{"formula": "amorphous-phase InGaZnO4", "case": "O atom (bonded to 1 In and 2 Ga; 3.45 Å from the defect) at an O vacancy (charge 0; the missing O was bonded to 3 In and 1 Zn; nearest metals Zn at 1.6 Å, In at 2.0 Å, In at 2.3 Å, In at 2.5 Å and Zn at 3.0 Å)", "xc": "DFT-r2SCAN", "remark": "not checked against measurements; a learned potential made the glass; with the core hole its sign may differ", "initial-state chemical shift of the O 1s binding energy from its mean in the defect-free film [eV]": -0.28, "initial-state contribution to the O 1s binding energy shift, referenced to the same atom with no defect present [eV]": 0.00}